First-principles data

Q: What does RPBE give for the (100) facet of B1 hafnium monocarbide (remark: on (100), O next to Hf, H to C and Hf)?
A: The RPBE activation energy for H2O* dissociation is 0.35 eV and the ETS for H2O dissociation in RPBE is -0.02 eV.